DFT results

Formula; Case; Method; Remark; ΔE_uptake of the ligand [eV]
fluorinated (010)-oriented beta-phase Ga2O3, fluorine areal density 11.6×10¹⁴ cm⁻²; reaction Ga* + N2H4(g) → Ga(N2H4)* at a top Ga atom (originally bonded to 3 F and 2 O), 1.37 nm² cell; rev-vdW-DF2//r2SCAN+rVV10; "not checked against measurements; the surface is metastable, as it has a lower form"; -2.07